First-principles data

According to ωB97M-V//ωB97X-D3(BJ), gaseous GeMe2(NH2)2 (name: diaminodimethylgermane) (remark: not checked against measurements) has an ionization energy without geometry relaxation of 8.92 eV and an adiabatic ionization energy (AIE) of 8.23 eV.
At the hybrid DFT (HSE06) level, interstitial P in HfZrO4 (hafnium zirconate) (space group Cmmm, #65) (μi = μi(pure element) for every species) (remark: a lower state may be missing; not checked against measurements) shows a defect formation energy of the +3 charge state for EF at the valence band edge of -6.80 eV, a defect formation energy of the -1 charge state for EF at the valence band edge of 8.72 eV, a defect formation energy of the -3 charge state for EF at the valence band edge of 16.76 eV, a defect formation energy of the -4 charge state for EF at the valence band edge of 21.56 eV and a defect formation energy of the -5 charge state for EF at the valence band edge of 26.45 eV.
According to LDA on r2SCAN+rVV10 geometries, a freestanding nanosheet of polar Pmn2_1-phase HfO2 with (010) faces and 5 cation layers (indexing cell: 3.4 × 5.1 × 3.8 Å, adsorbates: none) (remark: not checked against measurements) has a surface energy (mean of both faces) of 1.82 J/m2, an energy measured from that of the bulk P21/c monoclinic structure of 687.8 meV per cation, an energy of the parent bulk crystal relative to the bulk monoclinic (P21/c) phase of 101.0 meV per cation and an absolute electrostatic potential energy difference between the vacuum regions on either side of the slab of 0.58 eV.
According to LAK on r2SCAN geometries, a Ga atom (bonded to 4 O; 3.52 Å from the defect) at an O vacancy (charge +2; the missing O was bonded to 1 In, 1 Ga and 2 Zn; nearest metals Zn at 2.2 Å, In at 2.5 Å, Ga at 2.7 Å, Zn at 3.0 Å and In at 3.5 Å) in melt-quenched amorphous InGaZnO4 (quench rate 3 K/ps) (remark: such values missed their lab check; a learned potential made the glass; includes a lasting rearrangement of the glass) has a ⁷¹Ga quadrupolar coupling constant C_Q of 21.3 MHz.
According to hybrid DFT (HSE06), an O vacancy near the interface between monoclinic HfO2(001) and amorphous SiO2, HfO2 on top (2-coordinated site (all Si) in amorphous SiO2, 4.8 Å away from interface 1) (remark: one site in one model; this method missed its lab check; includes rebonding) has a total mass-weighted displacement, +2/0 of 13.5 amu^½ Å.
According to harmonic transition-state theory on rev-vdW-DF2, the elementary reaction Rh(acac)3(ads) + O(ads) → Rh(CH3C(O)CHC(CH2)O)(acac)2(ads) + OH(ads) on the Rh(111) surface (acac: acetylacetonate) (remark: this method missed its lab check on barriers; the barrier may be too low, as DFT didn't follow the whole path) has a log10 of the forward reaction rate per site in s⁻¹ at unit coverages and 200 °C of 3.2, a log10 of the forward reaction rate per site in s⁻¹ at unit coverages and 300 °C of 4.9, a log10 of the forward reaction rate per site in s⁻¹ at unit coverages and 400 °C of 6.2 and a log10(k_rev/s⁻¹) at 300 °C, per site at unit coverages of -2.8.
At the harmonic transition-state theory on RPBE//rev-vdW-DF2 level, the loss of one F atom from adsorbed SiH3F to the Co/Si-terminated CoSi(100) surface, leaving SiH3* and F* (remark: the saddle has no imaginary mode on a rigid slab; it probably has a faster way to split) shows a 200 °C forward rate constant, log10(k/s⁻¹) of 7.2, a 300 °C forward rate constant, log10(k/s⁻¹) of 8.0, a 400 °C forward rate constant, log10(k/s⁻¹) of 8.6, a log10(k_rev/s⁻¹) at 300 °C, per site at unit coverages of 8.7 and a common logarithm of the reaction probability per molecule striking the surface from the gas at 300 °C of -2.7.
At the ωB97M-V/SMD//B3LYP-D4 level, the cleavage of the Si–O bond in Si(OH)3-OH by aqueous H2SO4 (microsolvated by 3 additional H2O, c(preassociated etchant) = 1 mol/L, associative path) (remark: this method missed its lab check) shows a reactant-complex free energy at 25 °C, referenced to the free reactants of 12.7 kJ mol⁻¹, a free energy of TS1 with respect to the isolated reactants at 25 °C (Si–O formation with 2 H transfers) of 50.1 kJ mol⁻¹, a ΔG for forming the first intermediate, an adduct, from the separate reactants at 25 °C of 41.8 kJ mol⁻¹, a second-intermediate free energy referenced to the free reactants (adduct, 25 °C) of 43.3 kJ mol⁻¹, a ΔG_TS2 relative to the free reactants (Si-O breaking, T = 25 °C) of 45.6 kJ mol⁻¹ and a product-complex free energy at 25 °C, referenced to the free reactants of 20.8 kJ mol⁻¹.
According to ωB97M-V/C-PCM//B3LYP-D4 with no outer waters, the reaction of [Ga(H2O)6]³⁺ with CH5N in water to yield [Ga(CH5N)(H2O)5]³⁺ and H2O (ligand, in any protonation state: methylamine) (remark: the same calculation in ωB97M-V/SMD missed its lab check) has a log10 of the stability constant at 25 °C of 8.9.
At the harmonic transition-state theory on RPBE//rev-vdW-DF2 level, the reaction BC* → B* + C* on Si-terminated PtSi(011) (axes b < a < c) (remark: the surface itself rearranges; a much lower path may exist) shows a 200 °C forward rate constant, log10(k/s⁻¹) of -9.5, a 300 °C forward rate constant, log10(k/s⁻¹) of -5.5, a 400 °C forward rate constant, log10(k/s⁻¹) of -2.7 and a log10(k_rev/s⁻¹) at 300 °C, per site at unit coverages of 4.8.
According to scalar-relativistic MP2, an isolated pair of neutral Al and Kr atoms (lowest electronic state found, head-on collision, by centre-of-mass energy) (remark: not checked against measurements) has a r_min at 1 eV of 2.355 Å, a r_min at 3 eV of 1.996 Å, a r_min at 10 eV of 1.636 Å, a r_min at 30 eV of 1.332 Å, a r_min at 100 eV of 0.994 Å and a r_min at 300 eV of 0.722 Å.
At the DFT-PBEsol level, wurtzite ZnO with Be on 50% of the cation sites (stress-free, one quasi-random Zn24Be24O48 cell, uniform polarization reversal through the layered hexagonal structure) (remark: not checked against measurements) shows a transition-state energy for polarization switching, relative to the initial polar state of 220.2 meV per formula unit, an energy of the switched state relative to the initial state, with the dopant sites unchanged of -2.7 meV per formula unit and a spontaneous polarisation along c, taken as half the switched charge of 101.3 μC/cm2.
According to r2SCAN+rVV10, N2O on an initially clean (111) surface of CoSi2, topmost layers Si-Co-Si (non-dissociative adsorption, θ = 0.91 nm⁻²) (remark: at best metastable, as a reacted form is lower in r2SCAN+rVV10) has a net charge of the adsorbed species by Bader partitioning of -1.58 e and an adsorbate-induced work-function shift, Δφ of 0.12 eV.
According to PBE0-D3(BJ)/SMD//B3LYP-D4 with no outer waters, the aqueous-phase complexation reaction TaO(OH)3(H2O)2 + C6H8O7 ⇌ Ta(C6H6O7)(OH)3(H2O) + 2 H2O (ligand, in any protonation state: citrate) (remark: not checked against measurements, and ωB97M-V/SMD's mean absolute error on binding constants is 8.1 log units) has a log10 equilibrium constant (25 °C) of 14.0.
At the CCSD(T)//ωB97X-D3(BJ) level, the gas-phase dissociative ionization e⁻ + CF2ClCF2Cl → CF2ClCF2⁺ + Cl + 2 e⁻ (parent molecule: 1,2-dichlorotetrafluoroethane) shows a thermochemical threshold at 0 K of 12.54 eV.
At the r2SCAN + Boltzmann transport with a constant mean free path level, cubic CsAuCl3 (r2SCAN-optimized geometry) (remark: not checked against measurements; without dispersion, so weakly bound layers or chains may lie too far apart) shows a transverse ordinary magnetoresistance Δρ/ρ0 (three-axis mean, B × mean free path = 100 T·nm) of 0.48 %, a transverse ordinary magnetoresistance Δρ/ρ0 (three-axis mean, B × mean free path = 1000 T·nm) of 22 %, a longitudinal Lorentz-force magnetoresistance Δρ/ρ0 (three-axis mean, B × mean free path = 100 T nm) of 0.17 % and a longitudinal Lorentz-force magnetoresistance Δρ/ρ0 (three-axis mean, B × mean free path = 1000 T nm) of 2.9 %.
At the ωB97M-V/SMD//B3LYP-D4 level, the aqueous cleavage of the Si-O bond of SiF2-O in the ring SiF2O(SiH2O)2 (a cluster model of strained SiO2) by acid hydrolysis with H3O⁺ (3 further explicit waters, etchant at 1 mol/L, an alternative to the lowest path found, associative path) (remark: this method missed its lab check; probably too high, as the hydronium must stay beside the bond) shows a largest free energy barrier at 25 °C measured from the reactants or any preceding minimum of 81.8 kJ mol⁻¹.
According to rev-vdW-DF2, CHCHC(CHC)CHCH* → CHCHC(CHC)CHC* + H* on Co(0001) (remark: this method missed its lab check) has an ETS − EIS, with the adsorbed reactant as initial state of 0.48 eV.
At the B3LYP-D4/C-PCM level, the aqueous cleavage of the Si-N bond of Si(NHSiH3)2F-NHSiH3 (a cluster model of silicon nitride) by HO2⁻ (keeping its O-O bond) (with 3 extra explicit water molecules and 1 M etchant, via an associative route) (remark: this method missed its lab check; ωB97M-V's Si-N barriers are far below those from measured etch rates) shows a Gibbs free energy rise ΔG (25 °C, between the two barrier-defining points of ωB97M-V) of 29.1 kJ mol⁻¹.
According to B3LYP-D4/C-PCM, the first transition state in the aqueous cleavage of the Ge-O bond of Ge(OH)3-OGeH3 (a cluster model of GeO2) by HF (3 further explicit waters, etchant at 1 mol/L, associative path; at this point: Ge-F forms and 2 H transfers) has a Ge-O bond distance (bond to the leaving group) of 1.778 Å, a magnitude of the unstable-mode frequency of 126 1/cm, a Ge-F distance (forming bond) of 2.330 Å and an angle of the bond being formed to the leaving-group bond of 83 degrees.
At the optB88-vdW//rev-vdW-DF2 level, SiCl2F2(a) → SiCl2F(a) + F(a) on the Si-terminated (111) face of TiSi2, Strukturbericht C54 (remark: not checked against measurements) shows a ΔE_rxn (species adsorbed separately) of -0.24 eV.
According to transition-state theory on r2SCAN+rVV10, the reaction Si-O + HF → Si-F + H-O of one molecule with one Si-O bond in amorphous Hf2Si2O5N2 (at one 1.59 Å bond picked as typical, with the attacked Si bonded to 2 O and 2 N, and the leaving O to 1 Si and 1 Hf at an angle of 171° to the bond) (remark: not checked against measurements; a learned potential made the glass; other bonds change too; the search is unsure in glasses with a metal; includes the molecule's move from another atom, where it may react more easily; rough, as the saddle's unstable mode wasn't resolved; the attacked bond doesn't fully break; no tunnelling or back reaction) has a log10(k/s⁻¹) at 400 °C, with the molecule already next to the bond of 1.5 and a log10(k/s⁻¹) at 900 °C, with the molecule already next to the bond of 6.0.
According to r2SCAN+rVV10, MoO2Cl2 adsorbed on bare Ru(0001) (1.01 nm² cell) (remark: the adsorbed molecule has a nearly broken bond) has a molecular adsorption energy (negative if bound) of -3.66 eV.
According to a collision-limit estimate on ωB97M(2)//PBE0-D3(BJ), the gas-phase reaction SO2Cl2 → SO2Cl + Cl (remark: not checked against measurements) has a log10 of an upper bound on the high-pressure rate constant in s⁻¹ at 200 °C of -9.7, a log10 of an upper bound on the high-pressure rate constant in s⁻¹ at 300 °C of -5.0 and a log10 of an upper bound on the high-pressure rate constant in s⁻¹ at 400 °C of -1.6.
At the DFT-PBEsol level, Hf0.5Zr0.5O2 (polar orthorhombic, No. 29) doped with La and Ta on 6.25% and 6.25% of the cation sites respectively (zero stress, single Hf14Zr14La2Ta2O64 SQS, single domain, axis 1 ∥ long axis, axis 3 ∥ P (fluorite reference)) (remark: not checked against measurements) shows a stiffness coefficient C44 of 81 GPa, a stiffness coefficient C55 of 80 GPa and a stiffness coefficient C66 of 116 GPa.
According to rev-vdW-DF2, Zn in place of one Si atom 4.5 Å below the Mo/Si-terminated tetragonal MoSi2(110) surface (remark: this method missed its lab check on pure metals) has an E_sub (Zn replacing Si, solid Zn and Si as references) of 1.19 eV.
According to r2SCAN+rVV10, wurtzite-structure ZnO with 66.7% of its cation sites occupied by Mg ((0001) layer biaxially strained by -2%, one quasi-random Mg32Zn16O48 structure, one polar domain) (remark: not checked against measurements) has a 33 component of the piezoelectric stress tensor e of 1.29 C/m², a 31 component of the piezoelectric stress tensor e of -0.72 C/m², a 15 component of the piezoelectric stress tensor e of -0.55 C/m² and an e31,f of -1.35 C/m².
At the HSE06 on r2SCAN geometries level, a Zn atom (bonded to 4 O at 1.94 to 2.02 Å) (the higher in coupling of 2 such) in amorphous 1:1:2 indium-gallium-zinc oxide (sample 1, generated by quenching, no defect introduced) (remark: such values missed their lab check; a learned potential made the glass) shows a ⁶⁷Zn NMR quadrupolar coupling parameter C_Q of 22.5 MHz.
According to r2SCAN+rVV10, wurtzite-structure AlN with 41.7% of its cation sites occupied by Sc ((0001) layer biaxially strained by -3%, one quasi-random Al28Sc20N48 structure, one polar domain) (remark: not checked against measurements) has a stiffness coefficient C11 of 318 GPa, a stiffness coefficient C12 of 164 GPa, a stiffness coefficient C13 of 142 GPa, a stiffness coefficient C33 of 259 GPa and a stiffness coefficient C44 of 76 GPa.
According to B2GP-PLYP-D3(BJ)//ωB97X-D3(BJ), the polar dissociation of an isolated IrO2H molecule to IrO2⁺ and H⁻ by electron impact (remark: not checked against measurements) has a thermochemical threshold at 0 K of 13.18 eV.
According to r2SCAN+rVV10, the reaction WF6 → WF5* + F* at a full inhibitor layer of acetic acid (bound by AcOH + OH* → C2H3O2* + H2O; 3.4 per nm²), less one molecule per cell, on amorphous SiO2 film surface with an areal OH density of 4.1/nm² (simulation cell cross-section 1.45 nm²) (remark: not checked against measurements; one patch of a glass that a learned potential made; the slab has a lower form) has an ETS − E(separated reactants) of 0.86 eV, an activation barrier from the adsorbed state of 1.27 eV, a ΔE‡ shift of the TS level by the inhibitor (inhibited − uninhibited, best site on each) of 0.58 eV and a reaction energy from the separated reactants to the adsorbed products of -0.14 eV.
At the HSE06+D3(BJ)//r2SCAN+rVV10 level, Ir_1 on monolayer MoTe2 (before reaction with the surface) (remark: the same calculation in r2SCAN+rVV10 missed its lab check) shows an Eb = E_slab + E_atom − E_slab+atom of 3.42 eV.